gaseous IrI(CO) (name: carbonyliodoiridium) was studied in binary-encounter-Bethe (BEB) theory on Hartree-Fock orbitals with an ωB97M-V threshold (remark: not checked against measurements; Hartree-Fock's electronic state may differ from DFT's; a ground state's spin is unsure), where its electron-impact ionization rate coefficient (Maxwellian electrons, kT = 2 eV) equals 8.2e-16 m³/s, its electron-impact ionization rate coefficient (Maxwellian electrons, kT = 3 eV) equals 5.2e-15 m³/s, its electron-impact ionization rate coefficient (Maxwellian electrons, kT = 5 eV) equals 2.7e-14 m³/s and its electron-impact ionization rate coefficient (Maxwellian electrons, kT = 10 eV) equals 1.1e-13 m³/s.